Simulation summary

* one Ne atom on free-standing graphene with a four-atom hole (one C and its three neighbours), at the physisorption minimum: r2SCAN+rVV10 distance d from the membrane midplane 2.46 Å, distance to the defect center projected onto the sheet plane 0.01 Å, net atomic charge of Ne from Bader analysis -0.01 e, distance d(Ne–C) from the guest Ne to the sheet's closest C 3.33 Å, maximum atomic displacement in the sheet 0.00 Å, net spin moment 1 μB
* one Ca atom on free-standing monolayer 1T-HfS2 with two S vacancies, one in each face and as close as they can be, at the transition state for passing through: r2SCAN+rVV10 vertical distance from the sheet midplane 0.90 Å, net atomic charge of Ca from Bader analysis 1.46 e, r$_{min}$(Ca–S) 2.61 Å, r$_{min}$(Ca–Hf) 3.15 Å, deformation energy of the sheet 3.75 eV
* one Zr atom on free-standing monolayer 1H-MoTe2 with two Te vacancies, one in each face and as close as they can be, at its deepest site: r2SCAN+rVV10 (remark: at its deepest site the atom has taken the place of one Mo, which it pushed off) vertical distance from the sheet midplane 0.00 Å, net atomic charge of Zr from Bader analysis 1.32 e, atomic moment of zirconium by Hirshfeld analysis 0.12 μB, net magnetic moment (spin) 0.0 μB, r$_{min}$(Zr–Mo) 2.66 Å, r$_{min}$(Zr–Te) 3.00 Å
* Ca adatom on free-standing 1L 1H-WS$_{2}$ with a WS6 nanopore (one W and all six S bonded to it absent), at the relaxed adatom position: r2SCAN+rVV10 (remark: this method missed its lab check) vertical distance from the sheet midplane 1.41 Å
* one Zr adatom on unsupported monolayer 1H-MoS$_{2}$ with both S sites of one vertical column occupied by O, at the relaxed adatom position: r2SCAN+rVV10 (remark: this method missed its lab check) vertical distance from the sheet midplane 2.38 Å
* one Pb atom on suspended single-layer 1H-MoSe$_{2}$ containing one Mo vacancy, at the saddle point for penetration through the sheet: r2SCAN+rVV10 vertical distance from the sheet midplane 1.76 Å, net atomic charge of Pb from Bader analysis 0.90 e, atomic moment of lead by Hirshfeld analysis 0.05 μB, net magnetic moment (spin) 2 μB, r$_{min}$(Pb–Se) 2.59 Å, deformation energy of the sheet 1.82 eV
* lone S atom on free-standing 2D h-BN with a 6-atom ring vacancy, the pore rim of 6 atoms each carrying one H, at a site where it displaces an atom of the sheet: r2SCAN+rVV10 (remark: bonds of the sheet break open) distance d from the membrane midplane 1.60 Å, distance to the defect center projected onto the sheet plane 1.57 Å, distance d(S–H) from the guest S to the sheet's closest H 1.34 Å, distance d(S–B) from the guest S to the sheet's closest B 1.85 Å
* one Sn atom on free-standing monolayer 1H-MoTe2 with one Mo vacancy, where it lands: r2SCAN+rVV10 (remark: this method missed its lab check) vertical distance from the sheet midplane 3.18 Å
* single V adatom on suspended monolayer 1H (trigonal prismatic) MoS$_{2}$ with one Mo site occupied by Nb, at the saddle point for penetration through the sheet: r2SCAN+rVV10 vertical distance from the sheet midplane 0.54 Å, net atomic charge of V from Bader analysis 1.12 e, atomic moment of vanadium by Hirshfeld analysis 0.19 μB, net magnetic moment (spin) 0.0 μB, r$_{min}$(V–S) 2.18 Å, r$_{min}$(V–Mo) 2.22 Å
* one V atom on free-standing monolayer 1H-MoSe2 with a vacancy of one Mo and all its six Se neighbours, where it lands: r2SCAN+rVV10 (remark: this method missed its lab check) vertical distance from the sheet midplane 0.69 Å